| Formula | Symmetry | System | Theory | Calculated band gap [eV] |
|---|---|---|---|---|
| tetragonal LaNiGa3(100) surface | I-4m2 | 4.2 Å film | HISS+SOC | 0.0 |
| cubic ordered PuSb0.25P0.75 | Pm-3m | - | HSE06 hybrid DFT | 0.0 |